Simulation summary

CuRu3Ti4 (Pmmm, no. 47) by r2SCAN → unscreened Drude plasma frequency ħω_p 3.98 eV, minimum Drude plasma frequency over polarization directions 3.33 eV, lowest plasmon energy 12.65 eV, percentage of solar radiation absorbed by an opaque slab 44 %, T_lum (film thickness 10 nm) 16 %, hyperbolic bandwidth 0.00 eV
Ni8ZrLaB2 (P6/mmm, no. 191) by r2SCAN → unscreened Drude plasma frequency ħω_p 3.34 eV, minimum Drude plasma frequency over polarization directions 2.64 eV, lowest plasmon energy 9.23 eV, −ε_1/ε_2 at 633 nm 0.23, percentage of solar radiation absorbed by an opaque slab 36 %, T_lum (film thickness 10 nm) 19 %
Sn2Au8Si (C2/m, no. 12) by r2SCAN → unscreened Drude plasma frequency ħω_p 6.01 eV, minimum Drude plasma frequency over polarization directions 5.31 eV, lowest plasmon energy 11.57 eV, −ε_1/ε_2 at 633 nm 1.1, percentage of solar radiation absorbed by an opaque slab 24 %, T_lum (film thickness 10 nm) 25 %
ScGe3 (Cmcm) by r2SCAN → unscreened Drude plasma frequency ħω_p 5.37 eV, minimum Drude plasma frequency over polarization directions 3.47 eV, lowest plasmon energy 16.92 eV, −ε_1/ε_2 at 633 nm 0.37, percentage of solar radiation absorbed by an opaque slab 34 %, T_lum (film thickness 10 nm) 19 %